First-principles data

[SevenNet-0 (machine-learned potential)] GaNi2Fe2 (#166): mean atomic volume = 11.7 Å^3/atom